Calculated properties

With HSE06, we obtain for orthorhombic Cs$_{12}$RhIr$_{3}$F$_{28}$ [Immm, No. 71] a computed energy band gap of 0.96 eV.